{"formula": "the gas-phase dissociative ionization e⁻ + YHEt2 → YEt2 + H⁺ + 2 e⁻", "xc": "CCSD(T)//ωB97X-D3(BJ)", "remark": "not checked against measurements", "thermochemical threshold at 0 K [eV]": 16.74}
{"formula": "gas-phase dissociative electron attachment e⁻ + TiMe2 → TiMe⁻ + CH3", "xc": "ωB97M-V//ωB97X-D3(BJ)", "remark": "not checked against measurements", "thermochemical threshold at 0 K [eV]": 1.97}